Nb$_2$O$_5$ (space group Pbam, #55), +1% [010] uniaxial strain, lateral dimensions fixed
functional: WC
CBM effective mass: 0.94 m₀
measured: unstrained Nb2O5 (phase not stated): electron mass = 3 m_e (density-of-states)